isolated neutral Br–Sn diatomic system, lowest-energy spin-unrestricted solution found / scalar-relativistic r2SCAN / total spin squared ⟨S²⟩ at an interatomic distance of 1.3 Å 0.76 / total spin squared ⟨S²⟩ at an interatomic distance of 1.4 Å 0.76 / total spin squared ⟨S²⟩ at an interatomic distance of 1.5 Å 0.76 / total spin squared ⟨S²⟩ at an interatomic distance of 1.6 Å 0.76 / total spin squared ⟨S²⟩ at an interatomic distance of 1.8 Å 0.76 / total spin squared ⟨S²⟩ at an interatomic distance of 2 Å 0.76
an isolated pair of neutral O and Cu atoms, lowest electronic state found, spin-unrestricted / scalar-relativistic r2SCAN / total spin squared ⟨S²⟩ at an interatomic distance of 1.5 Å 0.76
isolated neutral F–Cd diatomic system, lowest-energy spin-unrestricted solution found / scalar-relativistic r2SCAN / total spin squared ⟨S²⟩ at an interatomic distance of 0.5 Å 0.76 / total spin squared ⟨S²⟩ at an interatomic distance of 0.6 Å 0.75 / total spin squared ⟨S²⟩ at an interatomic distance of 0.7 Å 0.76 / total spin squared ⟨S²⟩ at an interatomic distance of 0.8 Å 0.76 / total spin squared ⟨S²⟩ at an interatomic distance of 0.9 Å 0.76 / total spin squared ⟨S²⟩ at an interatomic distance of 1 Å 0.75
isolated neutral Ne–Rb diatomic system, lowest-energy spin-unrestricted solution found / scalar-relativistic r2SCAN / total spin squared ⟨S²⟩ at an interatomic distance of 0.5 Å 0.76 / total spin squared ⟨S²⟩ at an interatomic distance of 0.6 Å 0.76 / total spin squared ⟨S²⟩ at an interatomic distance of 0.7 Å 0.76 / total spin squared ⟨S²⟩ at an interatomic distance of 0.8 Å 0.76 / total spin squared ⟨S²⟩ at an interatomic distance of 0.9 Å 0.76 / total spin squared ⟨S²⟩ at an interatomic distance of 1 Å 0.75
an isolated pair of neutral Ge and Hf atoms, lowest electronic state found, spin-unrestricted / scalar-relativistic r2SCAN / total spin squared ⟨S²⟩ at an interatomic distance of 0.8 Å 2.01 / total spin squared ⟨S²⟩ at an interatomic distance of 0.9 Å 2.01 / total spin squared ⟨S²⟩ at an interatomic distance of 1 Å 2.01 / total spin squared ⟨S²⟩ at an interatomic distance of 1.1 Å 2.01 / total spin squared ⟨S²⟩ at an interatomic distance of 1.2 Å 2.01 / total spin squared ⟨S²⟩ at an interatomic distance of 1.3 Å 2.01
an isolated pair of neutral H and Bi atoms, lowest electronic state found, spin-unrestricted / scalar-relativistic r2SCAN / total spin squared ⟨S²⟩ at an interatomic distance of 1.3 Å 2.01 / total spin squared ⟨S²⟩ at an interatomic distance of 1.4 Å 2.01 / total spin squared ⟨S²⟩ at an interatomic distance of 1.5 Å 2.01
isolated neutral Zr–Cd diatomic system, lowest-energy spin-unrestricted solution found / scalar-relativistic r2SCAN / total spin squared ⟨S²⟩ at an interatomic distance of 0.7 Å 6.02 / total spin squared ⟨S²⟩ at an interatomic distance of 0.8 Å 6.03 / total spin squared ⟨S²⟩ at an interatomic distance of 0.9 Å 6.03 / total spin squared ⟨S²⟩ at an interatomic distance of 1 Å 6.03 / total spin squared ⟨S²⟩ at an interatomic distance of 1.1 Å 6.03 / total spin squared ⟨S²⟩ at an interatomic distance of 1.2 Å 6.03
isolated neutral C–O diatomic system, lowest-energy spin-unrestricted solution found / scalar-relativistic r2SCAN / total spin squared ⟨S²⟩ at an interatomic distance of 0.25 Å 2.00 / total spin squared ⟨S²⟩ at an interatomic distance of 0.3 Å 2.00 / total spin squared ⟨S²⟩ at an interatomic distance of 0.35 Å 0.22 / total spin squared ⟨S²⟩ at an interatomic distance of 0.4 Å 0.39 / total spin squared ⟨S²⟩ at an interatomic distance of 0.45 Å 0.00 / total spin squared ⟨S²⟩ at an interatomic distance of 0.5 Å 0.00